Computed values

When CsSrH2F [P4/mmm] is calculated with GGA-PBEsol (remark: without LO-TO splitting), the maximum zone-center phonon frequency (no LO-TO splitting) is 1049 cm-1.

We ran GGA-PBEsol on monoclinic In₄BAs₂PSb₂ [#8] and found that its Hill shear modulus is 30.00 GPa, its Hill Young's modulus E_H is 77.01 GPa, its max. Γ phonon freq. (computed cell) is 573.0 cm-1, its mixing energy relative to In₄BAs₃Sb₂ and In₄BP₃Sb₂ in the Cm structure is 5.018 meV per atom, its ν (Hill average) is 0.284 and its empirically estimated Vickers hardness is 4.529 GPa.